Computed values

r²SCAN+rVV10 predicts that RuCl2F (space group Immm) has a magnetisation μ0M of 0.15 T and a spin polarization at the Fermi level of -100 %. r²SCAN+rVV10 with HSE06 band edges gives the point defect H_i in AlGa3Sb4 (space group P-43m, no. 215) a 0–0 transition energy for hole capture starting from charge state 0 of 0.78 eV and a dFC (hole capture, initial charge state 0) of 1.29 eV. r²SCAN+rVV10 with HSE06 band edges predicts that the point defect Hg_i in ZnHgSe2 (space group Pna2_1, no. 33) (remark: further charges may be stable) has a trap level Et − Ev (2+/+) of 0.78 eV, a trap depth Ec − Et (2+/+) of 0.29 eV, a trap level Et − Ev (+/0) of 0.91 eV and a trap depth Ec − Et (+/0) of 0.16 eV. r²SCAN+U predicts that the (011) face of MnNa2GeO4 (space group Pc, no. 7) (a half layer of Na termination above O, from the bulk band edges) has an EA of 2.70 eV. r²SCAN+rVV10 with HSE06 band edges predicts that the point defect As_Se in La4N2Se3 (space group C2/c, no. 15) (site 8f at 0.12 0.13 0.54) has an emission FWHM at room temperature for electron capture in charge state 0 of 0.38 eV. DFT-HSE06 gives a nearest-neighbor F_O–Hf_In pair in bixbyite In2O3 (space group Ia-3, no. 206) a defect magnetic moment μ in the q = +2 state of 0 μB. DFT-HSE06 gives S migration by the interstitial mechanism in CdTe (space group F-43m) (zinc-blende, charge 0) (remark: The final single points moved r2SCAN's barrier by +0.14 eV, so it depends on the k-points, or on which electronic state a run finds) a 3D migration barrier of 0.41 eV. DFT-r2SCAN gives the (11-21) surface of NiPdSi (space group P-62m) (ending in NiSi over Pd) an E_vac − EF of 4.87 eV.